ZnTe–MgTe alloy (5% MgTe) doped with P to 10^17.1 cm⁻³ and grown at 700 °C at anion share 1 by VASP (PBEsol with hybrid band edges) -> log₁₀(p/cm⁻³) 17.07, log10 of the compensating charge concentration in cm⁻³ 13.52, supersaturation Δμ -0.174 eV
P-doped MoSe2 (10^17.5 cm⁻³) grown at 1025 °C with an anion share of 0.7 by our DFT code (r2SCAN) -> log₁₀(p/cm⁻³) 16.73, EA − EV 0.181 eV, log10 of the solubility limit in cm⁻³ 19.69, supersaturation Δμ -0.626 eV
ZnTe with 5% MgTe, doped with 10^18 cm⁻³ As, grown at 500 °C with anion share 0.25 and 10^−1 bar of hydrogen, annealed at 450 °C by VASP (PBEsol) -> log₁₀(p/cm⁻³) 17.84, supersaturation Δμ -0.511 eV
GaSb, doped with 10^16.1 cm⁻³ Zn, grown at 700 °C with anion share 0.2 and 10^−1 bar of hydrogen, annealed at 400 °C by VASP (PBEsol) -> log₁₀(p/cm⁻³) 19.68, EA − EV 0.0105 eV, log10 of the solubility limit in cm⁻³ 20.61, supersaturation Δμ -1.20 eV